Relaxed structures from a DFT study of the reaction O-H* + O-Al(OiPr)2* → (O)2Al(OiPr)* + iPrOH (later ligand exchange; following O-H* + Al(OiPr)3 → O-Al(OiPr)2* + iPrOH; the grafted Al is bonded to one O and two OH of the surface) on hydroxylated α-Al2O3(0001), with 15.3 bridging OH per nm²

They can include metastable forms, forms that only their symmetry keeps from distorting, and reference structures, such as a clean host or a free molecule. Many lattices were held, and may come from another functional. Learned potentials proposed many of the starting structures, and made any amorphous part.

A slab (50 Al, 3 C, 26 H and 85 O atoms), relaxed in r2SCAN+rVV10 with the first 35 atoms held:
164
Lattice="12.5758 0 0 -6.2879 10.891 0 0 0 25" pbc="T T F"
Al 0.001 0 6
Al 8.085 1.556 6
Al 3.594 3.112 6
Al -0.897 4.668 6
Al 7.187 6.224 6
Al 2.696 7.78 6
Al -1.796 9.335 6
O 11.002 0.59 6.137
O 1.299 1.069 6.137
O 3.871 1.453 6.137
O 6.511 2.146 6.137
O 9.383 2.625 6.137
O -0.621 3.009 6.137
O 2.019 3.702 6.137
O 4.892 4.181 6.137
O 7.464 4.565 6.137
O -2.472 5.258 6.137
O 0.401 5.737 6.137
O 2.972 6.121 6.137
O 5.612 6.814 6.137
O -4.091 7.293 6.137
O -1.519 7.677 6.137
O 1.121 8.369 6.137
O 3.994 8.848 6.137
O 6.565 9.233 6.137
O -3.37 9.925 6.137
O -0.498 10.404 6.137
O 2.074 10.789 6.137
Al 5.391 1.038 7.002
Al 0.899 2.594 7.002
Al 8.984 4.149 7.002
Al 4.492 5.705 7.002
Al 0.001 7.261 7.002
Al -4.491 8.817 7.002
Al 3.594 10.373 7.002
Al 2.694 0.519 7.279
Al 10.782 2.074 7.28
Al 6.288 3.63 7.274
Al 1.798 5.188 7.279
Al -2.691 6.744 7.279
Al 5.388 8.301 7.279
Al 0.9 9.853 7.278
O 4.276 0.066 8.279
O 6.788 0.558 8.273
O 9.6 0.934 8.276
O -0.215 1.622 8.28
O 2.297 2.113 8.276
O 5.107 2.488 8.277
O 7.868 3.181 8.283
O 10.381 3.673 8.278
O 0.618 4.043 8.276
O 3.381 4.732 8.275
O 5.891 5.227 8.274
O 8.698 5.598 8.279
O -1.114 6.289 8.28
O 1.396 6.784 8.272
O 4.21 7.155 8.278
O 6.969 7.848 8.279
O -3.094 8.339 8.275
O -0.283 8.711 8.274
O 2.48 9.404 8.277
O 4.991 9.896 8.275
O -4.775 10.267 8.279
Al 8.09 1.549 9.145
Al 7.183 6.227 9.132
Al -1.793 9.329 9.148
Al 3.592 3.108 9.151
Al -0.89 4.668 9.153
Al 2.692 7.781 9.157
Al 6.286 10.89 9.158
Al 5.381 1.03 9.6
Al 0.898 2.593 9.61
Al 8.989 4.152 9.604
Al 4.479 5.715 9.598
Al 0.008 7.26 9.61
Al -4.498 8.829 9.609
Al 3.593 10.373 9.61
O 6.699 2.024 10.449
O 2.954 6.344 10.438
O 8.314 7.189 10.447
O 8.362 0.129 10.459
O 11.186 0.482 10.465
O 1.113 0.964 10.467
O 3.873 1.684 10.461
O 9.193 2.525 10.467
O -0.622 3.233 10.46
O 2.211 3.59 10.459
O 4.72 4.084 10.454
O 7.458 4.797 10.473
O -2.288 5.147 10.467
O 0.216 5.626 10.464
O 5.801 6.693 10.474
O -1.515 7.902 10.458
O 1.308 8.263 10.459
O 3.803 8.746 10.457
O 6.557 9.454 10.466
O -3.184 9.815 10.464
O -0.683 10.3 10.46
Al 6.291 3.6 11.31
Al 2.699 0.523 11.388
Al 10.785 2.074 11.387
Al 1.814 5.184 11.4
Al -2.674 6.743 11.381
Al 5.36 8.294 11.426
Al 0.905 9.851 11.38
Al 12.554 0.011 11.73
Al 8.066 1.582 11.718
Al 3.558 3.152 11.731
Al -0.91 4.688 11.722
Al 7.209 6.289 11.676
Al 2.701 7.806 11.733
Al -1.817 9.358 11.715
O 5.132 2.71 12.539
O 6.934 0.461 12.607
H 4.843 0.585 12.631
O 9.597 1.121 12.571
O -0.424 1.54 12.625
O 2.456 1.997 12.61
H 0.33 2.155 12.643
O 7.64 3.141 12.598
O -2.045 3.561 12.602
H 8.417 3.731 12.61
O 0.627 4.209 12.561
O 3.198 4.681 12.585
O 8.698 5.769 12.569
O -1.317 6.213 12.62
O 1.528 6.685 12.578
H -0.562 6.828 12.629
O 4.217 7.341 12.584
O 6.783 7.776 12.605
O -2.937 8.218 12.601
H 7.513 8.42 12.638
O -0.278 8.892 12.566
O 2.264 9.333 12.615
O 5.117 9.788 12.59
O -4.761 10.432 12.564
O -2.213 10.879 12.622
O 6.04 5.18 12.68
H 3.033 9.928 12.653
Al 4.373 5.761 13.259
H 7.341 0.16 13.425
H 2.84 1.716 13.445
H -1.661 3.281 13.437
H 6.542 4.777 13.405
H -2.537 7.937 13.429
H 9.78 1.355 13.481
H 5.356 2.79 13.467
H 0.849 4.388 13.474
H 8.846 6.068 13.468
H 1.724 6.511 13.502
H -0.118 9.164 13.471
H 5.36 9.46 13.459
H -4.605 10.674 13.478
H 6.797 6.906 14.91
O 4.433 5.547 14.966
H 4.606 8.22 15.143
H 6.962 5.335 15.75
C 6.55 6.349 15.822
C 5.035 6.288 15.999
C 4.432 7.685 16.083
H 3.351 7.622 16.234
H 7.03 6.845 16.671
H 4.821 5.762 16.944
H 4.866 8.26 16.908

A slab (50 Al, 3 C, 26 H and 85 O atoms), relaxed in r2SCAN+rVV10 with the first 35 atoms held:
164
Lattice="12.5758 0 0 -6.2879 10.891 0 0 0 25" pbc="T T F"
Al 0.001 0 6
Al 8.085 1.556 6
Al 3.594 3.112 6
Al -0.897 4.668 6
Al 7.187 6.224 6
Al 2.696 7.78 6
Al -1.796 9.335 6
O 11.002 0.59 6.137
O 1.299 1.069 6.137
O 3.871 1.453 6.137
O 6.511 2.146 6.137
O 9.383 2.625 6.137
O -0.621 3.009 6.137
O 2.019 3.702 6.137
O 4.892 4.181 6.137
O 7.464 4.565 6.137
O -2.472 5.258 6.137
O 0.401 5.737 6.137
O 2.972 6.121 6.137
O 5.612 6.814 6.137
O -4.091 7.293 6.137
O -1.519 7.677 6.137
O 1.121 8.369 6.137
O 3.994 8.848 6.137
O 6.565 9.233 6.137
O -3.37 9.925 6.137
O -0.498 10.404 6.137
O 2.074 10.789 6.137
Al 5.391 1.038 7.002
Al 0.899 2.594 7.002
Al 8.984 4.149 7.002
Al 4.492 5.705 7.002
Al 0.001 7.261 7.002
Al -4.491 8.817 7.002
Al 3.594 10.373 7.002
Al 2.694 0.519 7.279
Al 10.782 2.074 7.28
Al 6.288 3.63 7.274
Al 1.798 5.187 7.279
Al -2.692 6.743 7.279
Al 5.388 8.301 7.278
Al 0.899 9.853 7.277
O 4.276 0.066 8.279
O 6.788 0.558 8.272
O 9.6 0.935 8.276
O -0.214 1.622 8.28
O 2.297 2.113 8.276
O 5.107 2.488 8.277
O 7.868 3.181 8.284
O 10.381 3.673 8.279
O 0.618 4.043 8.277
O 3.381 4.731 8.276
O 5.891 5.227 8.274
O 8.698 5.598 8.28
O -1.114 6.289 8.28
O 1.397 6.784 8.271
O 4.211 7.155 8.277
O 6.969 7.848 8.279
O -3.094 8.338 8.275
O -0.284 8.711 8.274
O 2.479 9.405 8.275
O 4.992 9.897 8.275
O -4.775 10.267 8.28
Al 8.089 1.55 9.144
Al 7.183 6.227 9.135
Al -1.794 9.329 9.148
Al 12.575 -0.001 9.159
Al 3.592 3.108 9.152
Al -0.89 4.667 9.153
Al 2.693 7.782 9.154
Al 5.381 1.03 9.599
Al 0.898 2.593 9.611
Al 8.989 4.152 9.604
Al 4.479 5.715 9.598
Al 0.008 7.259 9.609
Al -4.499 8.829 9.609
Al 3.594 10.374 9.609
O 6.701 2.024 10.447
O 2.953 6.343 10.436
O 8.313 7.188 10.449
O 8.362 0.129 10.459
O 11.187 0.482 10.466
O 1.113 0.964 10.468
O 3.872 1.683 10.461
O 9.194 2.525 10.467
O -0.622 3.234 10.461
O 2.212 3.589 10.462
O 4.72 4.084 10.456
O 7.458 4.796 10.476
O -2.287 5.146 10.467
O 0.216 5.627 10.465
O 5.802 6.692 10.475
O -1.515 7.902 10.457
O 1.307 8.264 10.457
O 3.803 8.748 10.451
O 6.557 9.454 10.468
O -3.183 9.815 10.464
O -0.683 10.3 10.46
Al 6.293 3.599 11.308
Al 2.699 0.522 11.387
Al 10.786 2.074 11.387
Al 1.815 5.184 11.403
Al -2.674 6.742 11.38
Al 5.361 8.295 11.424
Al 0.905 9.852 11.379
Al 12.553 0.01 11.733
Al 8.067 1.582 11.717
Al 3.559 3.151 11.734
Al -0.909 4.688 11.722
Al 7.208 6.289 11.681
Al 2.699 7.808 11.726
Al -1.817 9.357 11.714
O 5.136 2.71 12.535
O 6.933 0.463 12.608
H 4.847 0.58 12.625
O 9.598 1.121 12.57
O -0.424 1.541 12.626
O 2.458 1.996 12.612
H 0.331 2.155 12.645
O 7.64 3.14 12.598
O -2.045 3.561 12.602
H 8.417 3.73 12.612
O 0.627 4.211 12.563
O 3.201 4.678 12.593
O 8.698 5.768 12.569
O -1.317 6.213 12.62
O 1.533 6.687 12.58
H -0.562 6.829 12.629
O 4.217 7.348 12.567
O 6.78 7.773 12.612
O -2.936 8.217 12.601
H 7.51 8.416 12.649
O -0.276 8.891 12.564
O 2.264 9.335 12.612
O 5.116 9.787 12.592
H 3.035 9.93 12.647
O -4.76 10.433 12.564
O -2.212 10.878 12.621
O 6.036 5.183 12.693
Al 4.367 5.775 13.253
H 7.341 0.158 13.424
H 2.837 1.713 13.448
H -1.663 3.281 13.438
H 6.536 4.771 13.414
H -2.533 7.939 13.428
H 9.784 1.343 13.482
H 5.384 2.736 13.458
H 0.845 4.395 13.477
H 8.853 6.077 13.464
H 1.731 6.519 13.505
H -0.115 9.157 13.47
H 5.347 9.446 13.46
H -4.604 10.671 13.479
O 4.421 5.708 14.976
H 3.516 8.229 14.977
H 5.768 7.245 15.309
C 4.892 6.766 15.789
C 3.809 7.827 15.953
H 2.927 7.382 16.426
H 4.155 8.655 16.582
H 6.099 5.438 16.99
C 5.327 6.199 17.129
H 4.473 5.729 17.626
H 5.724 6.983 17.782

A slab (50 Al, 3 C, 26 H and 85 O atoms), relaxed in r2SCAN+rVV10 with the first 35 atoms held:
164
Lattice="12.5758 0 0 -6.2879 10.891 0 0 0 25" pbc="T T F"
Al 0.001 0 6
Al 8.085 1.556 6
Al 3.594 3.112 6
Al -0.897 4.668 6
Al 7.187 6.224 6
Al 2.696 7.78 6
Al -1.796 9.335 6
O 11.002 0.59 6.137
O 1.299 1.069 6.137
O 3.871 1.453 6.137
O 6.511 2.146 6.137
O 9.383 2.625 6.137
O -0.621 3.009 6.137
O 2.019 3.702 6.137
O 4.892 4.181 6.137
O 7.464 4.565 6.137
O -2.472 5.258 6.137
O 0.401 5.737 6.137
O 2.972 6.121 6.137
O 5.612 6.814 6.137
O -4.091 7.293 6.137
O -1.519 7.677 6.137
O 1.121 8.369 6.137
O 3.994 8.848 6.137
O 6.565 9.233 6.137
O -3.37 9.925 6.137
O -0.498 10.404 6.137
O 2.074 10.789 6.137
Al 5.391 1.038 7.002
Al 0.899 2.594 7.002
Al 8.984 4.149 7.002
Al 4.492 5.705 7.002
Al 0.001 7.261 7.002
Al -4.491 8.817 7.002
Al 3.594 10.373 7.002
Al 2.694 0.519 7.279
Al 10.782 2.074 7.28
Al 6.288 3.63 7.274
Al 1.798 5.187 7.279
Al -2.691 6.744 7.279
Al 5.388 8.301 7.278
Al 0.899 9.853 7.277
O 4.276 0.066 8.279
O 6.788 0.558 8.273
O 9.6 0.935 8.276
O -0.215 1.622 8.28
O 2.297 2.113 8.276
O 5.107 2.488 8.277
O 7.868 3.181 8.283
O 10.381 3.673 8.278
O 0.618 4.043 8.277
O 3.381 4.732 8.276
O 5.891 5.227 8.274
O 8.698 5.598 8.279
O -1.114 6.289 8.28
O 1.397 6.784 8.272
O 4.21 7.155 8.278
O 6.968 7.848 8.279
O -3.094 8.339 8.275
O -0.283 8.712 8.274
O 2.48 9.404 8.276
O 4.991 9.896 8.276
O -4.776 10.267 8.28
Al 8.089 1.549 9.145
Al 7.183 6.227 9.132
Al -1.794 9.33 9.148
Al 12.574 -0.001 9.159
Al 3.592 3.108 9.152
Al -0.89 4.667 9.153
Al 2.692 7.782 9.157
Al 5.381 1.03 9.599
Al 0.898 2.593 9.611
Al 8.989 4.151 9.604
Al 4.478 5.715 9.598
Al 0.008 7.26 9.61
Al -4.499 8.83 9.609
Al 3.594 10.373 9.61
O 6.7 2.024 10.448
O 2.955 6.344 10.44
O 8.314 7.188 10.446
O 8.362 0.129 10.459
O 11.186 0.482 10.466
O 1.113 0.964 10.468
O 3.873 1.684 10.462
O 9.193 2.526 10.467
O -0.622 3.234 10.46
O 2.211 3.59 10.461
O 4.72 4.084 10.455
O 7.458 4.796 10.473
O -2.288 5.146 10.467
O 0.216 5.626 10.464
O 5.8 6.692 10.475
O -1.515 7.902 10.458
O 1.308 8.263 10.458
O 3.803 8.746 10.456
O 6.557 9.455 10.467
O -3.184 9.815 10.464
O -0.684 10.3 10.46
Al 6.293 3.6 11.31
Al 2.699 0.523 11.388
Al 10.786 2.075 11.387
Al 1.815 5.185 11.401
Al -2.674 6.743 11.38
Al 5.36 8.295 11.426
Al 0.904 9.852 11.379
Al 12.553 0.01 11.732
Al 8.066 1.582 11.717
Al 3.559 3.153 11.733
Al -0.91 4.688 11.722
Al 7.21 6.289 11.675
Al 2.7 7.808 11.733
Al -1.817 9.358 11.714
O 5.134 2.71 12.538
O 6.932 0.463 12.606
H 4.844 0.583 12.628
O 9.597 1.122 12.571
O -0.425 1.54 12.626
O 2.456 1.997 12.611
H 0.33 2.155 12.644
O 7.641 3.14 12.597
O -2.045 3.562 12.602
H 8.417 3.73 12.611
O 0.627 4.21 12.561
O 3.2 4.681 12.59
O 8.698 5.768 12.567
O -1.317 6.213 12.62
O 1.529 6.686 12.578
H -0.562 6.829 12.628
O 4.215 7.348 12.586
O 6.782 7.776 12.602
O -2.938 8.218 12.6
H 7.511 8.421 12.638
O -0.278 8.892 12.565
O 2.262 9.336 12.613
O 5.116 9.787 12.59
H 3.032 9.931 12.649
O -4.761 10.433 12.564
O -2.213 10.879 12.622
O 6.041 5.18 12.68
Al 4.375 5.767 13.255
H 7.339 0.16 13.424
H 2.838 1.716 13.447
H -1.662 3.283 13.438
H 6.538 4.781 13.411
H -2.54 7.939 13.429
H 9.779 1.356 13.481
H 5.368 2.77 13.464
H 0.848 4.387 13.476
H 8.85 6.065 13.467
H 1.725 6.509 13.502
H -0.118 9.161 13.47
H 5.338 9.448 13.46
H -4.603 10.671 13.479
H 6.83 6.891 14.876
O 4.45 5.606 14.968
H 4.611 7.516 15.722
C 4.98 6.494 15.925
C 6.505 6.524 15.855
H 6.9 5.513 16.018
H 6.926 7.182 16.623
H 3.403 6.036 17.325
C 4.495 6.073 17.302
H 4.873 5.072 17.536
H 4.84 6.766 18.076

A slab (50 Al, 3 C, 26 H and 85 O atoms), relaxed in r2SCAN+rVV10 with the first 35 atoms held:
164
Lattice="12.5758 0 0 -6.2879 10.891 0 0 0 25" pbc="T T F"
Al 0.001 0 6
Al 8.085 1.556 6
Al 3.594 3.112 6
Al -0.897 4.668 6
Al 7.187 6.224 6
Al 2.696 7.78 6
Al -1.796 9.335 6
O 11.002 0.59 6.137
O 1.299 1.069 6.137
O 3.871 1.453 6.137
O 6.511 2.146 6.137
O 9.383 2.625 6.137
O -0.621 3.009 6.137
O 2.019 3.702 6.137
O 4.892 4.181 6.137
O 7.464 4.565 6.137
O -2.472 5.258 6.137
O 0.401 5.737 6.137
O 2.972 6.121 6.137
O 5.612 6.814 6.137
O -4.091 7.293 6.137
O -1.519 7.677 6.137
O 1.121 8.369 6.137
O 3.994 8.848 6.137
O 6.565 9.233 6.137
O -3.37 9.925 6.137
O -0.498 10.404 6.137
O 2.074 10.788 6.137
Al 5.39 1.038 7.002
Al 0.899 2.594 7.002
Al 8.984 4.149 7.002
Al 4.492 5.705 7.002
Al 0.001 7.261 7.002
Al -4.49 8.817 7.002
Al 3.594 10.373 7.002
Al 2.694 0.519 7.279
Al 10.782 2.074 7.28
Al 6.288 3.63 7.275
Al 1.798 5.188 7.28
Al -2.692 6.743 7.279
Al 5.388 8.301 7.279
Al 0.899 9.853 7.277
O 4.276 0.066 8.279
O 6.787 0.558 8.273
O 9.6 0.935 8.276
O -0.214 1.623 8.281
O 2.297 2.113 8.276
O 5.107 2.488 8.278
O 7.868 3.181 8.284
O 10.381 3.673 8.279
O 0.618 4.043 8.277
O 3.381 4.731 8.276
O 5.891 5.227 8.275
O 8.698 5.598 8.28
O -1.114 6.289 8.28
O 1.396 6.784 8.273
O 4.21 7.155 8.278
O 6.968 7.848 8.28
O -3.094 8.339 8.275
O -0.283 8.711 8.274
O 2.479 9.404 8.276
O 4.992 9.897 8.276
O -4.775 10.267 8.28
Al 8.089 1.549 9.145
Al 7.183 6.227 9.134
Al -1.794 9.329 9.148
Al 12.574 -0.001 9.159
Al 3.592 3.108 9.153
Al -0.89 4.667 9.154
Al 2.692 7.782 9.156
Al 5.381 1.029 9.6
Al 0.899 2.593 9.612
Al 8.989 4.151 9.604
Al 4.479 5.715 9.598
Al 0.008 7.259 9.61
Al -4.499 8.829 9.61
Al 3.594 10.373 9.61
O 6.701 2.023 10.448
O 2.954 6.343 10.439
O 8.314 7.189 10.449
O 8.362 0.129 10.46
O 11.187 0.482 10.466
O 1.113 0.963 10.468
O 3.873 1.683 10.462
O 9.194 2.525 10.467
O -0.622 3.234 10.461
O 2.212 3.589 10.462
O 4.72 4.084 10.457
O 7.459 4.796 10.475
O -2.287 5.146 10.467
O 0.216 5.626 10.465
O 5.802 6.692 10.475
O -1.514 7.902 10.458
O 1.308 8.263 10.458
O 3.803 8.747 10.454
O 6.557 9.454 10.468
O -3.183 9.814 10.464
O -0.683 10.299 10.46
Al 6.293 3.599 11.31
Al 2.699 0.522 11.388
Al 10.786 2.074 11.387
Al 1.815 5.184 11.404
Al -2.674 6.742 11.38
Al 5.361 8.295 11.426
Al 0.905 9.852 11.38
Al 12.553 0.009 11.733
Al 8.067 1.581 11.717
Al 3.559 3.151 11.734
Al -0.91 4.688 11.723
Al 7.209 6.289 11.679
Al 2.699 7.808 11.729
Al -1.817 9.357 11.715
O 5.136 2.709 12.536
O 6.934 0.462 12.608
H 4.845 0.582 12.627
O 9.598 1.121 12.571
O -0.424 1.54 12.626
O 2.457 1.996 12.612
H 0.331 2.155 12.644
O 7.641 3.139 12.598
O -2.045 3.561 12.602
H 8.418 3.73 12.612
O 0.627 4.21 12.563
O 3.201 4.678 12.595
O 8.699 5.768 12.569
O -1.317 6.213 12.62
O 1.532 6.686 12.58
H -0.562 6.828 12.628
O 4.216 7.348 12.574
O 6.779 7.77 12.613
O -2.936 8.217 12.601
O -0.277 8.891 12.565
O 2.264 9.334 12.614
O 5.117 9.786 12.592
H 3.034 9.929 12.649
O -4.76 10.432 12.565
O -2.213 10.878 12.622
O 6.038 5.178 12.683
H 7.509 8.414 12.651
Al 4.373 5.772 13.25
H 7.341 0.158 13.425
H 2.836 1.713 13.448
H -1.662 3.281 13.439
H 6.534 4.775 13.413
H -2.532 7.938 13.428
H 9.781 1.353 13.482
H 5.381 2.744 13.46
H 0.845 4.39 13.478
H 8.852 6.079 13.463
H 1.725 6.516 13.506
H -0.117 9.16 13.471
H 5.343 9.446 13.462
H -4.604 10.67 13.48
O 4.464 5.684 14.97
H 3.36 8.119 15.096
H 5.69 7.326 15.284
C 4.887 6.756 15.791
C 3.723 7.706 16.043
H 2.905 7.162 16.527
H 4.017 8.538 16.693
H 6.286 5.525 16.882
C 5.444 6.191 17.087
H 4.669 5.61 17.598
H 5.784 6.988 17.755

A slab (50 Al, 3 C, 26 H and 85 O atoms), relaxed in r2SCAN+rVV10 with the first 35 atoms held:
164
Lattice="12.5758 0 0 -6.2879 10.891 0 0 0 25" pbc="T T F"
Al 0.001 0 6
Al 8.085 1.556 6
Al 3.594 3.112 6
Al -0.897 4.668 6
Al 7.187 6.224 6
Al 2.696 7.78 6
Al -1.796 9.335 6
O 11.002 0.59 6.137
O 1.299 1.069 6.137
O 3.871 1.453 6.137
O 6.511 2.146 6.137
O 9.383 2.625 6.137
O -0.621 3.009 6.137
O 2.019 3.702 6.137
O 4.892 4.181 6.137
O 7.464 4.565 6.137
O -2.472 5.258 6.137
O 0.401 5.737 6.137
O 2.972 6.121 6.137
O 5.612 6.814 6.137
O -4.091 7.293 6.137
O -1.519 7.677 6.137
O 1.121 8.369 6.137
O 3.994 8.848 6.137
O 6.565 9.233 6.137
O -3.37 9.925 6.137
O -0.498 10.404 6.137
O 2.074 10.789 6.137
Al 5.391 1.038 7.002
Al 0.899 2.594 7.002
Al 8.984 4.149 7.002
Al 4.492 5.705 7.002
Al 0.001 7.261 7.002
Al -4.491 8.817 7.002
Al 3.594 10.373 7.002
Al 2.694 0.519 7.279
Al 10.782 2.074 7.28
Al 6.288 3.63 7.275
Al 1.797 5.188 7.279
Al -2.692 6.744 7.278
Al 5.388 8.301 7.279
Al 0.899 9.853 7.278
O 4.275 0.066 8.279
O 6.788 0.558 8.273
O 9.6 0.934 8.276
O -0.215 1.622 8.281
O 2.297 2.113 8.276
O 5.107 2.488 8.278
O 7.868 3.18 8.283
O 10.381 3.672 8.278
O 0.618 4.042 8.276
O 3.38 4.732 8.276
O 5.891 5.227 8.274
O 8.698 5.598 8.278
O -1.115 6.289 8.279
O 1.396 6.784 8.272
O 4.21 7.155 8.278
O 6.968 7.848 8.279
O -3.094 8.339 8.274
O -0.283 8.712 8.273
O 2.48 9.404 8.277
O 4.991 9.896 8.276
O -4.776 10.267 8.28
Al 8.09 1.549 9.145
Al 7.184 6.226 9.132
Al -1.794 9.33 9.148
Al 3.592 3.108 9.152
Al -0.891 4.667 9.151
Al 2.691 7.782 9.157
Al 6.286 10.889 9.16
Al 5.381 1.03 9.6
Al 0.897 2.591 9.61
Al 8.988 4.15 9.603
Al 4.479 5.716 9.598
Al 0.007 7.26 9.608
Al -4.499 8.83 9.609
Al 3.594 10.371 9.611
O 6.699 2.024 10.449
O 2.954 6.344 10.438
O 8.316 7.189 10.445
O 8.362 0.128 10.459
O 11.187 0.48 10.467
O 1.112 0.964 10.469
O 3.874 1.685 10.463
O 9.194 2.524 10.466
O -0.623 3.233 10.46
O 2.209 3.589 10.46
O 4.719 4.086 10.457
O 7.459 4.796 10.472
O -2.288 5.146 10.465
O 0.215 5.626 10.461
O 5.8 6.691 10.478
O -1.514 7.903 10.457
O 1.308 8.264 10.457
O 3.804 8.744 10.46
O 6.557 9.453 10.469
O -3.183 9.816 10.463
O -0.684 10.3 10.46
Al 6.295 3.6 11.314
Al 2.698 0.524 11.387
Al 10.786 2.073 11.387
Al 1.811 5.186 11.397
Al -2.672 6.744 11.379
Al 5.361 8.291 11.433
Al 0.905 9.851 11.379
Al 12.552 0.006 11.735
Al 8.067 1.58 11.718
Al 3.557 3.154 11.73
Al -0.913 4.686 11.719
Al 7.216 6.29 11.676
Al 2.701 7.805 11.733
Al -1.817 9.359 11.714
O 5.129 2.717 12.545
O 6.932 0.461 12.605
H 4.846 0.586 12.63
O 9.598 1.119 12.571
O -0.425 1.538 12.627
O 2.46 1.997 12.617
H 0.33 2.152 12.648
O 7.643 3.137 12.597
O -2.046 3.56 12.601
H 8.419 3.728 12.611
O 0.623 4.209 12.564
O 3.193 4.691 12.58
O 8.705 5.769 12.566
O -1.315 6.213 12.618
O 1.516 6.69 12.57
H -0.56 6.829 12.619
O 4.21 7.337 12.594
O 6.781 7.769 12.608
O -2.936 8.219 12.598
H 7.508 8.415 12.65
O -0.278 8.892 12.565
O 2.261 9.332 12.615
O 5.118 9.782 12.594
O -4.759 10.435 12.565
O -2.212 10.882 12.621
O 6.055 5.179 12.678
H 3.031 9.927 12.654
Al 4.398 5.752 13.244
H 7.332 0.164 13.427
H 2.859 1.696 13.438
H -1.662 3.279 13.437
H 6.539 4.79 13.423
H -2.537 7.941 13.428
H 9.78 1.352 13.481
H 5.345 2.817 13.474
H 0.818 4.414 13.479
H 8.853 6.075 13.462
H 1.691 6.526 13.499
H -0.117 9.164 13.469
H 5.341 9.439 13.464
H -4.605 10.674 13.48
H 2.768 3.563 14.852
O 4.618 5.487 14.938
H 2.73 5.9 15.681
C 3.148 3.804 15.849
C 3.611 5.258 15.893
H 3.996 3.145 16.069
H 2.363 3.609 16.586
C 4.136 5.636 17.267
H 4.455 6.681 17.276
H 5.003 5.013 17.506
H 3.375 5.49 18.04
